Simulation summary

orthorhombic VGe$_3$S$_8$ (space group Immm)
functional: hybrid DFT (HSE06)
remark: not the ground state; doubtful
calculated energy gap: 0.00 eV

trigonal InGa$_5$P$_5$As (space group P3m1)
functional: B3LYP
calculated energy gap: 2.05 eV

monoclinic Mg$_2$Sn$_2$P$_3$As (space group C2), (001) plane strained biaxially by +1.5%
functional: DFT (LDA)
calculated energy gap: 0.97 eV

TaRhPtPd (space group I-4m2)
functional: HISS
calculated energy gap: 0.00 eV